DFT results

| formula | case | functional | remark | isotropic hyperfine parameter a for ²⁷Al [MHz] | axial part b of the aluminum-27 hyperfine interaction (A∥ = A_iso + 2b) [MHz] |
|---|---|---|---|---|---|
| w-aluminum nitride | nearest-neighbor Va_N–Ge_Al pair, charge +1, spin 1/2, about Cs symmetry, nucleus: Al with 4 N at 1.88 to 1.90 Å, 6.17 Å from the atom with the most spin, mean of 2 alike | DD-PBE0 on HSE06 geometries | the isotropic part lacks core polarization | 11.3 | 1.32 |